DFT results

At the PBEsol level, monoclinic PtCu5 (No. 12) shows a formation enthalpy of -0.1 eV per atom. According to PET-OMat-S (machine-learned potential), trigonal MnCo2 (No. 164) has a formation enthalpy of 0.1 eV per atom. According to PBEsol, rhombohedral LiAgSnNi3O8 (No. 160) has a formation enthalpy of -1.1 eV per atom. According to PET-MAD-S 1.6 (machine-learned potential), hexagonal BiSbSe4 (No. 187) (remark: doubtful: it includes the strain energy of another functional's geometry) has a formation enthalpy of 0.0 eV per atom. At the PBE+D3(BJ) level, TaSnS4 (P-3m1) shows a formation enthalpy of -0.8 eV per atom. At the PBE level, trigonal AgInSe2 (No. 156) shows a formation enthalpy of -0.4 eV per atom. In experiments on AgInSe2 (I-42d), the formation enthalpy is -241.8 kJ/mol. At the rSCAN level, rhombohedral GaAlO3 (No. 161) (remark: doubtful: it includes the strain energy of another functional's geometry) shows a formation enthalpy of -2.7 eV per atom. According to optB88-vdW, AgIn2Sn2 (Fmm2) (remark: doubtful: it includes the strain energy of another functional's geometry) has a formation enthalpy of 0.1 eV per atom.